{"formula": "MnFe3PtNi3", "sg": "P4mm", "case": "(110) surface, 7.3 Å film", "xc": "WC", "D(E) averaged from about 0.2 eV below to about 0.2 eV above E_F [states/eV per atom]": 0.924, "spin polarisation near the Fermi level [%]": -55.08, "max. atomic spin moment m_s [μ_B]": 4.145}
{"formula": "orthorhombic Ti5C4O", "sg": "Immm", "xc": "HSEsol", "D(E) averaged from about 0.2 eV below to about 0.2 eV above E_F [states/eV per atom]": 0.196}
{"formula": "tetragonal Sc3RuAg2", "sg": "P4/mmm", "case": "(110) surface plane, 6.9 Å thick film", "xc": "DFT (r2SCAN)", "D(E) averaged from about 0.2 eV below to about 0.2 eV above E_F [states/eV per atom]": 0.805}
{"formula": "RuCo2GeSi2", "sg": "P4mm", "case": "(110) surface, 6.1 Å film", "xc": "hybrid DFT (HSE06)", "D(E) averaged from about 0.2 eV below to about 0.2 eV above E_F [states/eV per atom]": 0.273, "spin polarisation near the Fermi level [%]": -24.76, "max. atomic spin moment m_s [μ_B]": 1.390}